Q: What does r2SCAN+U give for monoclinic La2AlVO6 in P21/c?
A: The calculated Eg is 1.02 eV.

Task: estimate the r2SCAN+rVV10 result for rhombohedral barium titanium borate (BaTi(BO3)2) in R-3c.
Answer: magnetic moment per atom 0.00 μB/atom

Task: estimate the PBE result for orthorhombic La2Be2O4Te in C222.
Answer: density 5.79 g/cm^3, energy above the convex hull of competing phases 253 meV/atom and atomization energy per atom 6.06 eV/atom

Task: estimate the HSE06 result for orthorhombic CsInBr2 in Amm2.
Answer: calculated direct gap Eg^dir 3.71 eV

Task: estimate the HSE06 result for PbB26O40 in C2.
Answer: calculated direct gap Eg^dir 5.64 eV, bandgap calculated with spin–orbit coupling (SOC) 4.47 eV and density 2.38 g/cm^3

Q: What does r²SCAN give for tetragonal Mn2RhIn in I4/mmm?
A: The ΔEf is -0.26 eV/atom.

Task: estimate the r²SCAN result for orthorhombic CaPdIn2 in Cmcm.
Answer: cell volume per atom 22.7 Å^3/atom

Task: estimate the r²SCAN result for orthorhombic BaCuScTe2S in Cmcm.
Answer: ΔEf -1.51 eV/atom

Q: What does r²SCAN give for trigonal BaGeTeO6 in P312?
A: The magnetic moment per atom is 0.00 μB/atom.

Task: estimate the r²SCAN result for cubic CaThNi4 in F-43m.
Answer: cell volume per atom 15.4 Å^3/atom

Q: What does r²SCAN give for rhombohedral Ba2Pd12In5 in R-3m?
A: The cell volume per atom is 19.4 Å^3/atom.

Task: estimate the PBE result for ZrSi2-type titanium digermanide.
Answer: G-modulus 71 GPa and elastic modulus (E) 175 GPa

Q: What does r²SCAN give for rhombohedral CoRuF6 in R-3?
A: The calculated Eg is 0.51 eV.

Task: estimate the r²SCAN result for cubic GdMgAl4 in F-43m.
Answer: density 4.09 g/cm^3, energy above the convex hull of competing phases 51 meV/atom, atomization energy per atom 3.61 eV/atom and N(EF) 0.57 per eV per atom

Q: What does r²SCAN give for monoclinic LiAgCuO2 in C2/m?
A: The maximum local moment m_max is 0.63 μ_B, the spontaneous magnetization is 0.00 T and the lowest energy among non-FM spin configurations, referenced to FM is -10 meV per magnetic atom.

Q: What does r2SCAN+rVV10 give for monoclinic PtAl2Br8 in C2/m?
A: The density is 4.28 g/cm^3, the energy above the convex hull of competing phases is 33 meV/atom and the atomization energy per atom is 3.27 eV/atom.